Simulation summary

## a regular Hf-O bond near the interface of HfO2 on Ge(001), 1.8 Å into the amorphous HfO2 from interface 1, the upper (001) face of Ge against HfO2, total charge 0, reaction: among the atoms of Hf-O + H2O, a step that breaks Ge-Ge, O-Hf, O-Hf, Hf-O and O-H and forms Ge-O, Hf-O, Hf-O and O-H
r2SCAN meta-GGA results
remark: one path at one site in one model; an end point may not be fully relaxed; not checked against measurements
final-state energy on the reaction path, measured from the unreacted neutral site and isolated H₂O: -1.53 eV